Calculated properties

* reaction Si3H8* → SiH3SiHSiH3* + H* on Si-terminated C54-TiSi2(111) precovered with 3.9 (Cp) per nm², surface cell area 1.82 nm²: RPBE//rev-vdW-DF2 (remark: the layer has a lower arrangement that the search missed; the surface itself rearranges; the layer rearranges into a higher form than its reference, and a lower one may exist; the barrier may be too low, as DFT didn't follow the whole path) transition-state energy referenced to the vapor-phase reactant 2.95 eV
* the reaction SiHCl3* → SiHCl2* + Cl* on Si-terminated NiSi2(111) precovered with 7.8 CO per nm², 1.15 nm² cell: r²SCAN+rVV10//rev-vdW-DF2 (remark: the same calculation in rev-vdW-DF2 missed its lab check on clean surfaces' barriers; the layer has a lower arrangement that the search missed; the surface itself rearranges; counts from the reactant's rearranged layer; the top may be too high, as its layer is in a higher form than the reactant's; the layer is metastable; the barrier may be too low, as DFT didn't follow the whole path) transition-state energy referenced to the vapor-phase reactant 1.60 eV
* Si$_3$H$_8$(ads) → SiH$_3$SiHSiH$_3$(ads) + H(ads) on NbSi$_2$(10$\bar{1}$2) (Si termination, I precoverage 5.2 nm⁻²), surface cell area 1.53 nm²: optB88-vdW//rev-vdW-DF2 (remark: the same calculation in rev-vdW-DF2 missed its lab check on clean surfaces' barriers; the layer rearranges into a higher form than its reference, and a lower one may exist; any barrier to entering the layer is left out) transition-state energy referenced to the vapor-phase reactant -0.18 eV
* reaction Ru(acac)2(CO)2* → Ru(acac)2(CO)* + CO* on Al-terminated RuAl(100) precovered with 11.2 H per nm², 1.61 nm² cell, acac: acetylacetonate: RPBE//rev-vdW-DF2 (remark: any barrier to entering the layer is left out) transition-state energy referenced to the vapor-phase reactant -1.15 eV
* elementary step Co(CH$_2$CHCH$_2$)(CO)$_3$* ⟶ Co(CH$_2$CHCH$_2$)(CO)$_2$* + CO* on CoSi$_2$(111) (Si termination) precovered with 6.1 CH$_2$CHCH$_2$/nm², surface cell area 1.49 nm²: RPBE//rev-vdW-DF2 (remark: the surface itself rearranges; a lower path may have been missed) transition-state energy referenced to the vapor-phase reactant 1.30 eV
* the reaction SiHI3* → SiHI2* + I* on Si-terminated HfSi(210) (axes b < c < a): r²SCAN+rVV10//rev-vdW-DF2 (remark: the same calculation in rev-vdW-DF2 missed its lab check; it probably has a faster way to split; further bonds break past the saddle) transition-state energy referenced to the vapor-phase reactant -2.43 eV
* reaction HI* → H* + I* on Rh(111) precovered with 1.9 acac per nm², 1.57 nm² cell, acac: acetylacetonate: optB88-vdW//rev-vdW-DF2 (remark: the same calculation in rev-vdW-DF2 missed its lab check on clean surfaces' barriers; any barrier to entering the layer is left out; the saddle is mainly another motion than the bond's breaking) transition-state energy referenced to the vapor-phase reactant -0.65 eV
* CH$_3$OH(a) → CH$_2$OH(a) + H(a) on Ru(0001) precovered with 1.3 2,3-dimethylbutadiene/nm², 1.59 nm² cell, dmbd: 2,3-dimethylbutadiene: RPBE//rev-vdW-DF2 (remark: any barrier to entering the layer is left out) transition-state energy referenced to the vapor-phase reactant 0.97 eV
* reaction Ir(Me-amd)(CO)2* → Ir(CO)2* + Me-amd* on Ir(111) precovered with 7.4 Si per nm², 1.61 nm² cell, Me-amd: N,N'-dimethylacetamidinate: r²SCAN+rVV10//rev-vdW-DF2 (remark: the same calculation in rev-vdW-DF2 missed its lab check on clean surfaces' barriers; the barrier may be far too high, as the path may not begin at the reactant's lowest pose; the path may rise further; only an estimate, as no saddle converged) transition-state energy referenced to the vapor-phase reactant -2.11 eV
* the reaction SiHCl3* → SiCl3* + H* on Ru/Si-terminated CsCl-type RuSi(110) precovered with 16.5 Ru per nm², 0.97 nm² cell: rev-vdW-DF2 (remark: this method missed its lab check on clean surfaces' barriers; the program warned about an electronic state; the saddle is mainly another motion than the bond's breaking) transition-state energy referenced to the vapor-phase reactant -0.61 eV
* decomposition of surface-bound H$_2$ to 2 surface-bound hydrogen atoms on Mo(110) already carrying 10.7 F per nm², surface cell area 1.12 nm²: optB88-vdW//rev-vdW-DF2 (remark: the same calculation in rev-vdW-DF2 missed its lab check on clean surfaces' barriers; the layer has a lower arrangement that the search missed; any barrier to entering the layer is left out) transition-state energy referenced to the vapor-phase reactant 0.07 eV
* TaCl$_5$(ads) → TaCl$_4$(ads) + Cl(ads) on Al$_3$Ta(110) (Al termination, H precoverage 17.2 nm⁻²), surface cell area 1.4 nm²: optB88-vdW//rev-vdW-DF2 (remark: the same calculation in rev-vdW-DF2 missed its lab check on clean surfaces' barriers; the surface itself rearranges; the search may have missed a lower arrangement of the layer; may include a further rebuilding of the surface; any barrier to entering the layer is left out) transition-state energy referenced to the vapor-phase reactant -1.62 eV
* the reaction Mo(C6H6)2* → Mo(cyclo[CCHCHCHCHCH])(C6H6)* + H* on Si-terminated tetragonal MoSi2(112) precovered with 6.1 Cl per nm², 1.65 nm² cell: rev-vdW-DF2 (remark: this method missed its lab check on clean surfaces' barriers; the surface itself rearranges; the layer rearranges into a higher form than its reference, and a lower one may exist; the search may have missed a lower arrangement of the layer; may include a further rebuilding of the surface; any barrier to entering the layer is left out; only an estimate, as no saddle converged) transition-state energy referenced to the vapor-phase reactant 0.01 eV
* the reaction SiH3Cl* → SiH3* + Cl* on Si-terminated tetragonal WSi2(112) precovered with 14.5 Si per nm², 1.24 nm² cell: r²SCAN+rVV10//rev-vdW-DF2 (remark: the same calculation in rev-vdW-DF2 missed its lab check on clean surfaces' barriers; the search may have missed a lower arrangement of the layer) transition-state energy referenced to the vapor-phase reactant -0.02 eV, transition-state destabilisation relative to the clean surface, both energies referenced to the gas (positive = less stable) 0.01 eV
* the reaction Cu(hfac)(cod)* → Cu(cyclo[CCH2CH2CHCHCH2CH2CH])(hfac)* + H* on Al-terminated θ-CuAl2(001) precovered with 21.9 Cu per nm², 1.83 nm² cell, cod: 1,5-cyclooctadiene, hfac: hexafluoroacetylacetonate: r²SCAN+rVV10//rev-vdW-DF2 (remark: the same calculation in rev-vdW-DF2 missed its lab check on clean surfaces' barriers; the surface itself rearranges; counts from the reactant's rearranged layer; the layer is metastable) transition-state energy referenced to the vapor-phase reactant -1.96 eV
* the reaction MoI4* → MoI3* + I* on Si-terminated Mo3Si(110) precovered with 3.7 N(CH3)2 per nm², 1.35 nm² cell: r²SCAN+rVV10//rev-vdW-DF2 (remark: the same calculation in rev-vdW-DF2 missed its lab check on clean surfaces' barriers; the barrier may be too high, as the path starts above the reactants' lowest state; the layer rearranges into a higher form than its reference, and a lower one may exist; the search may have missed a lower arrangement of the layer; any barrier to entering the layer is left out) transition-state energy referenced to the vapor-phase reactant -0.55 eV